Calculations on SrMg2Ag2Ga2 in No. 166 with DFT (r2SCAN) yield a nearest neighbours (Ag–Ga) of 2.63 Å, a nearest neighbours (Mg–Ag) of 2.85 Å and a nearest neighbours (Sr–Ga) of 3.44 Å.